When enargite-type copper thiophosphate is calculated with DFT (r2SCAN), the ε_∞ is 8.63, the frequency of the lowest Γ-point optical mode is 68 cm-1, the max. Gamma-point phonon frequency (incl. LO/TO splitting) is 509 cm-1 and the mean infrared-active phonon frequency is 289 cm-1.
We ran hybrid DFT (HSE06) on BaPbAl4O8 (Pm) and found that its ε_∞ is 3.03, its frequency of the lowest Γ-point optical mode is 63 cm-1 and its max. Gamma-point phonon frequency (incl. LO/TO splitting) is 954 cm-1.
When Dy3GaO6 (Cmc21) is calculated with DFT (r2SCAN), the ε_∞ is 3.89.
When Sr2La2O5 (Cmce) is calculated with hybrid DFT (HSE06), the ε_∞ is 3.99, the frequency of the lowest Γ-point optical mode is 59 cm-1 and the max. Gamma-point phonon frequency (incl. LO/TO splitting) is 563 cm-1.
We ran r2SCANh on rhombohedral double perovskite Ba2BiSbO6 and found that its ε_∞ is 4.64, its frequency of the lowest Γ-point optical mode is 27 cm-1 and its max. Gamma-point phonon frequency (incl. LO/TO splitting) is 706 cm-1.
We ran hybrid DFT (HSE06) on Ag2BeSiSe4 (I-4) and found that its ε_∞ is 6.42, its frequency of the lowest Γ-point optical mode is 33 cm-1 and its max. Gamma-point phonon frequency (incl. LO/TO splitting) is 498 cm-1.
We ran DFT (r2SCAN) on β-NaFeO2-type lithium gallium sulfide and found that its ε_∞ is 4.54, its frequency of the lowest Γ-point optical mode is 79 cm-1, its max. Gamma-point phonon frequency (incl. LO/TO splitting) is 443 cm-1 and its mean infrared-active phonon frequency is 270 cm-1.
We ran r2SCANh on kesterite CZGS and found that its ε_∞ is 7.05, its frequency of the lowest Γ-point optical mode is 80 cm-1 and its max. Gamma-point phonon frequency (incl. LO/TO splitting) is 403 cm-1. In experiments on Cu2ZnGeS4 (phase not stated), the electronic permittivity is 6.3 (Sellmeier extrapolation to infinite wavelength, spectroscopic ellipsometry).
When GaMoO4 (I41md) is calculated with HSE06, on the structure from r2SCAN+U, the ε_∞ is 5.30.
When ErGaO3 (P63cm) is calculated with r2SCANh, the ε_∞ is 3.73, the frequency of the lowest Γ-point optical mode is 80 cm-1 and the max. Gamma-point phonon frequency (incl. LO/TO splitting) is 738 cm-1.
We ran DFT (r2SCAN) on rocksaline MgMoN2 and found that its ε_∞ is 11.17, its frequency of the lowest Γ-point optical mode is 124 cm-1, its max. Gamma-point phonon frequency (incl. LO/TO splitting) is 799 cm-1 and its mean infrared-active phonon frequency is 391 cm-1.
When barium borophosphate (BaBPO5) (P3221) is calculated with PBE0, the ε_∞ is 2.69, the frequency of the lowest Γ-point optical mode is 84 cm-1 and the max. Gamma-point phonon frequency (incl. LO/TO splitting) is 1266 cm-1.
We ran PBE0 on ordered Ba0.2Sr0.8O (C2/m) and found that its ε_∞ is 3.43, its frequency of the lowest Γ-point optical mode is 79 cm-1 and its max. Gamma-point phonon frequency (incl. LO/TO splitting) is 470 cm-1.
When cesium tellurite (Cs2TeO3) (P321) is calculated with hybrid DFT (HSE06), the ε_∞ is 2.67, the frequency of the lowest Γ-point optical mode is 42 cm-1 and the max. Gamma-point phonon frequency (incl. LO/TO splitting) is 784 cm-1.
We ran HSEsol on Ag3Se4Cl (R3m) and found that its ε_∞ is 6.16, its frequency of the lowest Γ-point optical mode is 24 cm-1 and its max. Gamma-point phonon frequency (incl. LO/TO splitting) is 272 cm-1.
When Ba3MgTa2O9 (P-3m1) is calculated with r2SCANh, the ε_∞ is 4.09, the frequency of the lowest Γ-point optical mode is 101 cm-1 and the max. Gamma-point phonon frequency (incl. LO/TO splitting) is 827 cm-1.
We ran r2SCAN+U on Y2MoO6 (C2/c) and found that its ε_∞ is 4.41.
When reidite (zirconium orthosilicate) is calculated with DFT (r2SCAN), the ε_∞ is 4.23, the frequency of the lowest Γ-point optical mode is 200 cm-1, the max. Gamma-point phonon frequency (incl. LO/TO splitting) is 1022 cm-1 and the mean infrared-active phonon frequency is 296 cm-1. Measurements on ZrSiO4 (phase not stated) find an electronic permittivity of 3.8 (refractive index squared).
We ran DFT (r2SCAN) on anatase titania (I41/amd) and found that its ε_∞ is 6.01, its frequency of the lowest Γ-point optical mode is 137 cm-1, its max. Gamma-point phonon frequency (incl. LO/TO splitting) is 860 cm-1, its lowest polar transverse optical phonon frequency ω_TO is 238 cm-1 and its birefringence Δn at zero frequency is 2.36. As measured, TiO2 (I41/amd) has an electronic permittivity of 6.25 (anatase, single crystal, from square of refractive index).
When Cu2Ti3O8 (C2/m) is calculated with HSE06, on the structure from r2SCAN+U, the ε_∞ is 5.04.
We ran DFT (r2SCAN) on GaAlSb2 (P-4m2) and found that its ε_∞ is 12.54, its frequency of the lowest Γ-point optical mode is 65 cm-1, its max. Gamma-point phonon frequency (incl. LO/TO splitting) is 337 cm-1 and its maximum eigenvalue of the total (electronic + ionic) static dielectric tensor is 13.8.
We ran DFT (r2SCAN) on Li3BiS3 (P-31m) and found that its ε_∞ is 6.24, its frequency of the lowest Γ-point optical mode is 30 cm-1, its max. Gamma-point phonon frequency (incl. LO/TO splitting) is 421 cm-1 and its mean infrared-active phonon frequency is 103 cm-1.
When Mg2MnTiO5 (Ima2) is calculated with HSE06, on the structure from r2SCAN+U, the ε_∞ is 3.80.
When Cu2CdSiS4 (Pmn21) is calculated with hybrid DFT (HSE06), the ε_∞ is 5.84, the frequency of the lowest Γ-point optical mode is 54 cm-1 and the max. Gamma-point phonon frequency (incl. LO/TO splitting) is 553 cm-1.
We ran HSE06, on the structure from r2SCAN+U on NiMnSc2O6 (P21/c) and found that its ε_∞ is 5.54.
We ran HSE06, on the structure from r2SCAN+U on TlCr(SO4)2 (C2/m) and found that its ε_∞ is 2.94.
When SrFeSbO5 (C2/c) is calculated with HSE06, on the structure from r2SCAN, the ε_∞ is 3.69.
When Al5As3S3 (Cm) is calculated with HSEsol, the ε_∞ is 6.34, the frequency of the lowest Γ-point optical mode is 84 cm-1 and the max. Gamma-point phonon frequency (incl. LO/TO splitting) is 474 cm-1.
When Ba2WO5 (Pnma) is calculated with r2SCANh, the ε_∞ is 4.05, the frequency of the lowest Γ-point optical mode is 41 cm-1 and the max. Gamma-point phonon frequency (incl. LO/TO splitting) is 864 cm-1.
When LiBi3O6 (R3) is calculated with r2SCANh, the ε_∞ is 5.05, the frequency of the lowest Γ-point optical mode is 74 cm-1 and the max. Gamma-point phonon frequency (incl. LO/TO splitting) is 600 cm-1.
We ran hybrid DFT (HSE06) on Sr3Ga2O6 (I4/mmm) and found that its ε_∞ is 3.56, its frequency of the lowest Γ-point optical mode is 85 cm-1 and its max. Gamma-point phonon frequency (incl. LO/TO splitting) is 704 cm-1.
When CsPt2S3 (R-3m) is calculated with DFT (r2SCAN), the ε_∞ is 7.14, the lowest optical phonon frequency is 34 cm-1, the max. Gamma-point phonon frequency (incl. LO/TO splitting) is 351 cm-1, the refractive index for light polarised along the slowest principal axis is 2.97 and the average Pt BEC is 0.69 e.